Calculated properties

## AcHO$_{2}$ (P2$_{1}$/m)
BEEF-vdW results
hole mass (harmonic mean over directions): 3.546 m_e

## MgGa2Te4 (I-42m)
optB86b-vdW results
remark: doubtful
hole mass (harmonic mean over directions): 0.240 m_e

## Sr5CaO6 (C2/m)
r2SCAN results
hole mass (harmonic mean over directions): 0.900 m_e

## Y$_{2}$Ga$_{2}$ICl$_{7}$ (P1)
rVV10 results
hole mass (harmonic mean over directions): 0.789 m_e
shear modulus (Hill average): 5.38 GPa
Young's modulus (Hill average): 14.22 GPa
highest zone-centre vibration of the computed cell: 270.3 cm⁻¹
energy of mixing from YGaI4 and YGaCl4 in the C2/m structure: 10.22 meV/atom
Poisson's ratio (Hill average): 0.321

## SnSi$_{2}$N$_{4}$ (Pm)
r2SCAN results
remark: doubtful
hole mass (harmonic mean over directions): 1.692 m_e

## CsRbMn$_{2}$Br$_{6}$ (P$\bar{6}$m2)
WC results
remark: not the ground state; doubtful
hole mass (harmonic mean over directions): 1.025 m_e

## K1 Li2 Lu1 Sb2 (P-3m1)
r2SCAN+rVV10+SOC results
hole mass (harmonic mean over directions): 0.180 m_e

## CaGa2SnO6 (R-3)
r2SCAN results
remark: doubtful
hole mass (harmonic mean over directions): 1.857 m_e

## InGa$_{3}$Se$_{3}$S (Pm)
r2SCAN+D4 results
hole mass (harmonic mean over directions): 0.322 m_e

## La$_{3}$AuS$_{6}$ (P$\bar{1}$)
r2SCAN+SOC results
remark: doubtful
hole mass (harmonic mean over directions): 1.029 m_e

## Mg2AgGaSe4 (I-42m)
r2SCAN results
remark: doubtful
hole mass (harmonic mean over directions): 0.591 m_e

## α-zirconium nitride chloride
r2SCAN+rVV10 results
remark: doubtful
hole mass (harmonic mean over directions): 0.712 m_e